The reaction HfCl3* → HfCl2* + Cl* (further dissociation; following HfCl4 → HfCl3* + Cl*; the grafted Hf is bonded to two O of the surface) on clean monoclinic ZrO2(-111) (in-plane supercell area 1.33 nm²) was studied in transition-state theory on RPBE//r2SCAN+rVV10 (remark: not checked against measurements), where its log10 of the rate coefficient for crossing the barrier, in s⁻¹, at 100 °C equals 1.9, its log10 of the rate coefficient for crossing the barrier, in s⁻¹, at 200 °C equals 4.1, its log10 of the rate coefficient for crossing the barrier, in s⁻¹, at 300 °C equals 5.6 and its log10 of the rate coefficient for crossing the barrier, in s⁻¹, at 400 °C equals 6.7.

Within r2SCAN+rVV10, MoOCl4 on 2×1-reconstructed Si0.5Ge0.5(100) with both atoms of each dimer capped by one H (undissociated, 0.82 molecules/nm²) (remark: the gap nearly closes, so it's sensitive to the cell and method; one random arrangement of the alloy) is found to have a closest bonding distance of adsorbate Mo to surface H of 2.25 Å, a largest change in Mo-Cl bond length on adsorption of 0.065 Å and a largest change in Mo-O bond length on adsorption of -0.001 Å.

Within transition-state theory on rev-vdW-DF2//r2SCAN+rVV10, the reaction SiH2Cl2(g) → SiH2Cl* + Cl* (dissociative adsorption) at the two atoms of the upper terrace's last dimer (bare Si and bare Si) on otherwise hydrogen-covered silicon (001)-(2×1) surface with SB steps in the rebonded configuration (in-plane supercell area 4.73 nm²) (remark: r2SCAN+rVV10 missed its lab check on barriers) is found to have a decadic logarithm of the rate per available site in 1/s, from the gas phase over the barrier, at 1 Torr and 400 °C of 2.3, a decadic logarithm of the rate per available site in 1/s, from the gas phase over the barrier, at 1 Torr and 600 °C of 2.1, a decadic logarithm of the rate per available site in 1/s, from the gas phase over the barrier, at 1 Torr and 800 °C of 2.0, a decadic logarithm of the rate per available site in 1/s, from the gas phase over the barrier, at 1 Torr and 1000 °C of 2.0, a log10(k/s⁻¹) from the adsorbed state at 400 °C of 10.9 and a log10(k/s⁻¹) from the adsorbed state at 600 °C of 11.1.

rutile TiO2 with 2 Y for Ti and 1 O vacancy in 8 formula units (lowest arrangement found, (101) film clamped to the lattice of RuO2, space group P1) was studied in PBEsol (remark: not checked against measurements; the rutile cell is partly reconstructed), where its wavenumber of the lowest-lying optic mode at the Brillouin-zone centre (23-atom cell, no LO–TO splitting) equals 85 cm⁻¹ and its highest Γ-point optical phonon frequency (23-atom cell, without LO-TO splitting) equals 846 cm⁻¹.